| Formula | Symmetry | System | Theory | Remark | Result |
|---|---|---|---|---|---|
| MoSi2 | I4/mmm | randomly placed Mo atoms on Si sites, 3.2 per 100 lattice sites, or 5% of the Si sites | PBEsol | - | density 6.52 g/cm³; volume change from the perfect crystal with as many sites (uncertain by 0.5 points or more) 1.4 % |
| diamond-cubic Ge | - | substitutional Mg atom, at the measured lattice, charge -2, atom: Ge with 3 Ge at 2.42 to 2.43 Å and 1 Mg at 2.50 Å, 2.5 Å from the defect | r2SCAN | - | Bader charge of Ge (ground state) -0.40 e; change in the Bader charge of Ge (from the perfect crystal) -0.40 e |
| amorphous 4:2:3 indium-gallium-zinc oxide | - | O atom (bonded to 1 In, 1 Ga and 2 Zn; 3.10 Å from the defect) at interstitial H (charge -1; as a hydroxyl; nearest metals Zn at 2.4 Å, Zn at 2.6 Å, Ga at 2.7 Å, In at 2.8 Å and In at 2.8 Å) | r2SCAN | not checked against measurements; a learned potential made the glass; metals trap two of the electrons, and in HSE06 such forms are almost never as stable as charge +1; without the cell's charged background, about 0.2 eV higher per unit of positive charge; with the core hole its sign may differ | initial-state O 1s binding-energy shift (relative to its element's mean in the defect-free film) 0.25 eV; initial-state O 1s binding-energy shift (relative to the same atom without the defect) 0.15 eV |
| one Ga atom on free-standing graphene with a trivacancy | - | - | RPBE on r²SCAN+rVV10 geometries | not checked against measurements; the path didn't fully converge; leaving the opening costs more | barrier to pass through the sheet from its deepest site 1.40 eV |
| single gas-phase pair of neutral As and Ru atoms | - | lowest electronic state found, relative to the separate atoms | scalar-relativistic LDA | not checked against measurements | interaction energy (0.3 Å apart) 9055.4 eV; interaction energy (0.35 Å apart) 6039.3 eV; interaction energy (0.4 Å apart) 4204.1 eV; interaction energy (0.45 Å apart) 3044.5 eV; interaction energy (0.5 Å apart) 2185.1 eV; interaction energy (0.6 Å apart) 1153.2 eV |
| bare TiN(100) | - | reaction Mo(PhEt)2 → C16H19Mo* + H* (by C-H scission, on the surface's metal atoms; Mo(PhEt)2 = bis(ethylbenzene)molybdenum) at a full inhibitor layer of bis(dimethylamino)dimethylsilane (bound by SiMe2(NMe2)2 → SiC4H12N* + C2H6N*; 1.1 per nm²), less one molecule per cell,, 1.78 nm² cell | r²SCAN+rVV10 | not checked against measurements; from a constrained structure, not a true saddle | activation barrier (from the adsorbed state) 0.98 eV |
| electron-induced dipolar dissociation of gaseous NiBr2 into Br⁻ and NiBr⁺ | - | - | B2GP-PLYP-D3(BJ)//ωB97X-D3(BJ) | not checked against measurements; a ground state's spin is unsure | thermochemical threshold energy at 0 K 8.96 eV |
| bare wurtzite ZnO(10-10) | - | ordered monolayer of the thiol C10H5F17S (R-SH → RS* + H*, R = 1H,1H,2H,2H-perfluorodecyl, H* on a surface anion), 1.99 molecules per nm², 1 per cell | rev-vdW-DF2 | this kind of calculation missed its lab check; such changes were mostly too negative | change in work function on coating (the step in the vacuum level, with no band bending) -0.33 eV |
| Ga1 P1 | F-43m | C_P at the ISF on the (111) plane, charge -1 | r2SCAN | not checked against measurements | segregation energy (on the site nearest the fault plane, negative if bound, from the side of the polar fault on which the guest's energy is lower) 0.061 eV; segregation energy (on the lowest site near the fault, negative if bound, from the side of the polar fault on which the guest's energy is lower) 0.004 eV |
| zincblende Si0.5Ge0.5 | F-43m | Ge monovacancy, an ordered alloy, charge -1, spin 1/2, about Cs symmetry, nucleus: Si with 4 Ge at 2.40 Å, 4.1 Å from the atom with the most spin, mean of 2 alike | HSE06 | a lower, rearranged state exists; the state is in doubt; the ground state is unsure; the isotropic part lacks core polarization | isotropic ²⁹Si hyperfine coupling a -11.8 MHz; axial ²⁹Si hyperfine coupling b (A∥ = a + 2b) -2.67 MHz |
| single gas-phase pair of neutral Si and Zn atoms | - | lowest electronic state found, relative to the separate atoms | scalar-relativistic r²SCAN | not checked against measurements | interaction energy (1.1 Å apart) 39.54 eV; interaction energy (1.2 Å apart) 26.09 eV; interaction energy (1.3 Å apart) 17.23 eV; interaction energy (1.4 Å apart) 11.21 eV; interaction energy (1.5 Å apart) 7.045 eV; interaction energy (1.6 Å apart) 4.162 eV |
| H3PO4-promoted aqueous-phase hydrolysis of the Si-N linkage in the Si(NH2)3-NHSi(CH3)3 cluster representing SiCN | - | 3 further explicit waters, etchant at 1 mol/L, associative path | ωB97M-V/SMD//B3LYP-D4 | this method missed its lab check; the change with temperature is unreliable; the vibrations don't confirm a saddle; probably overstates the barrier, as another protonated group would leave first; ωB97M-V's Si-N barriers are far below those from measured etch rates | Gibbs energy barrier at 80 °C (largest rise from the reactants or any minimum reached first, even off the path) 85.6 kJ/mol; log10 of the Eyring rate per bond in s⁻¹ (80 °C, 1 mol/L of etchant) 0.2; Gibbs energy barrier at 160 °C (largest rise from the reactants or any minimum reached first, even off the path) 85.3 kJ/mol; log10 of the Eyring rate per bond in s⁻¹ (160 °C, 1 mol/L of etchant) 2.7 |
| Nb(110) with 0.8 Cl/nm² on the terrace | - | etch step *NbCl4 + *Cl → NbCl5(g) (the Nb is an adatom, and takes Cl from the terrace), 1.23 nm² cell | rev-vdW-DF2//r²SCAN+rVV10 | not checked against measurements; its electronic state is in doubt | reaction energy (to the adsorbed product in its lowest form found) 0.66 eV; desorption energy of the gaseous product (from its lowest adsorbed form found) 6.04 eV |
| dissociation step *Mo(CO)5 → *Mo(CO)4 + *CO on the (111) facet of Mo | - | - | RPBE//rev-vdW-DF2 | the top lies below the separated reactants or products | activation barrier from the adsorbed reactant -0.12 eV |
| gaseous Si(CH2tBu)F3 | - | name: trifluoro(neopentyl)silane | ωB97M-V//ωB97X-D3(BJ) | not checked against measurements | vertical ionization energy 11.23 eV; adiabatic ionization energy (the cation is in loosely held pieces) 9.78 eV |
| Zn adatom on a free-standing 1H-WSe2 monolayer with a nearest-neighbour Se divacancy in the top layer | - | - | RPBE on r²SCAN+rVV10 geometries | not checked against measurements | barrier to pass through the sheet from where it lands (from above) 2.90 eV; barrier to pass through the sheet from where it lands (from below) 2.89 eV; barrier to pass through the sheet from its deepest site 2.87 eV |
| bare Co(0001) | - | HfCl4 adsorbed on a full inhibitor layer of 3-hexyne (bound by hexyne → C6H9* + ½ H2; 3.4 per nm²), less one molecule per cell,, 1.47 nm² cell | optB88-vdW//r²SCAN+rVV10 | not checked against measurements | molecular adsorption energy (negative if bound) -0.78 eV |
| monoclinic ZrO2 | P2_1/c | O interstitial, in its lowest form at each charge | DD-r²SCAN | not checked against measurements | lowest principal value of the elastic dipole (positive if it expands the crystal) (charge -2, Fermi level at the valence band top) -0.6 eV; middle principal value of the elastic dipole (positive if it expands the crystal) (charge -2, Fermi level at the valence band top) 0.3 eV; highest principal value of the elastic dipole (positive if it expands the crystal) (charge -2, Fermi level at the valence band top) 11.4 eV |
| gas-phase reaction ZnMe(dmae) → ZnMe + dmae | - | dmae: 2-dimethylaminoethoxo | ωB97M(2)//PBE0-D3(BJ) | not checked against measurements | bond dissociation enthalpy at 298 K 421.9 kJ/mol |
| CCHCH2CC adsorbed on Ru(0001) | - | - | rev-vdW-DF2 | - | net Bader charge on the adsorbate -1.08 e; work function change on adsorption (one adsorbate per 1.02 nm²) -0.50 eV; highest harmonic wavenumber of the adsorbate 3017 cm-1 |
| IrH(PF3) → Ir(PF3) + H (gas phase) | - | - | B2GP-PLYP-D3(BJ)//ωB97X-D3(BJ) | not checked against measurements; includes a large, rough spin-orbit shift | bond dissociation energy at 0 K 2.71 eV |
| Cd-doped polar orthorhombic Hf0.5Zr0.5O2 (Pca2₁) with Cd on 3.12% of cation sites and charge-compensating vacancies on 1.56% of O sites | - | stress-free, one quasi-random Zr16Hf15CdO63 cell | r²SCAN+rVV10 | not checked against measurements | mean optical permittivity 4.88 |
| am-InGaZnO4 with a surface OH concentration of 6.9 per nm² | - | surface O atom (bonded to Ga, and to Si of the adsorbate; 0.4 Å below the adsorbate-free surface's top heavy atom; one of 2 alike) beside the adsorbed product of the step O-H* + O-Si(SiCl3)Cl2* → (O)2Si(SiCl3)Cl* + HCl (earlier: Si2Cl6 binds at O-H and loses Cl as HCl; SiCl3 = trichlorosilyl), coverage 0.86 per nm² | PBEsol ΔSCF on r²SCAN+rVV10 geometries | its lab check passed, but had no case like this; one small patch, and a learned potential made the glass; the surface is metastable, as it has a lower form; the product may have lower forms | core-level O 1s binding energy (from the vacuum level of the adsorbate-free surface, calibrated to one measured line) 535.96 eV; core-level O 1s binding-energy shift (relative to the substrate's own line) 1.32 eV |
| SiH4/TaC(100), clean surface | - | coverage 0.78 per nm², intact | RPBE | the same calculation in r2SCAN+rVV10 missed its lab check | adsorption energy (negative if bound) -0.25 eV |
| Si(111):H with one H on every atop site | - | band of the Si-Si stretch of Si bonded to three C and Si (mixed with the motion of the slab's own bonds; one mode per cell) at the reacting site after the step Si-H* + SiMe3(NMe2) → Si-SiMe3* + HNMe2, 1.2 nm² cell | r²SCAN+rVV10 | the product may have lower forms | mean length of the stretching bonds 2.386 Å; Cartesian force constant between the bond's two atoms (along the bond) 7.3 eV/Å² |
| Si2N2O | Cmc21 | vacancy of O next to interstitial H, charge -2, spin 1/2, about C1 symmetry, nucleus: Si with 3 N at 1.79 to 1.83 Å and 1 Si at 2.29 Å, 2.29 Å from the atom with the most spin | DD-PBE0 on HSE06 geometries | - | net spin on the atom (in its Voronoi cell) 0.227 electrons |
| substitutional Mg on the Ti site in amorphous Ti42Si8N50 | - | mean over sites | RPBE on r²SCAN geometries | not checked against measurements; a learned potential made the glass | substitution energy (against bulk Mg and bulk Ti) 1.10 eV |
| gas-phase reaction SiCl3(CH2CH2CH3) + Si(OH)(OSiH3)3 → Si(OSiH3)3(OSiCl2(CH2CH2CH3)) + HCl | - | second reactant: a molecular model of a lone silanol; surface modeled: silica | r²SCAN-D4//ωB97X-D3(BJ) | not checked against measurements; part of the path wasn't followed, so the barrier may be higher | activation enthalpy at 298 K (from separated reactants, singlet path) 47.1 kJ/mol |
| intermediate of the gas-phase silylation Rh(C2H4)2Cp + SiH4 → Rh(C2H4)2(SiH3) + CpH | - | singlet, whose only reacting bonds are the old Rh-C and the new Rh-Si | ωB97X-D3(BJ) | - | entropy at 298 K and 1 bar relative to the separated reactants -141.8 J/(mol K); Rh-H distance (additional bond between the two reactants) 1.53 Å; Rh-H Mayer bond order (additional bond between the two reactants) 0.77; total Hirshfeld charge on the first reactant's atoms 0.15 e |
| amorphous HfO2 film surface with an areal OH density of 6.7/nm² | - | tetrakis(dimethylamido)hafnium adsorbed on a full inhibitor layer of acetic acid (bound by AcOH + OH* → C2H3O2* + H2O; 6.7 per nm²), 1.19 nm² cell | r²SCAN+rVV10 | not checked against measurements; one patch of a glass that a learned potential made | molecular adsorption energy (negative if bound) -1.04 eV |
| ligand redistribution SiH2Cl2(g) + SiH3N(CH3)2(g) → SiHCl2N(CH3)2(g) + SiH4(g) | - | - | r²SCAN-D4//ωB97X-D3(BJ) | not checked against measurements; part of the path wasn't followed, so the barrier may be higher | activation enthalpy at 298 K (from separated reactants, singlet path) 61.5 kJ/mol |
| 3C-SiC | F-43m | Mn migration by the interstitial mechanism, path: the lowest for long-range travel, charge +2 | HSE06 | not checked against measurements | lowest principal value of the saddle's elastic dipole less the ground state's orientation average (positive if it expands the crystal) -7.6 eV; middle principal value of the saddle's elastic dipole less the ground state's orientation average (positive if it expands the crystal) 9.5 eV; highest principal value of the saddle's elastic dipole less the ground state's orientation average (positive if it expands the crystal) 9.5 eV |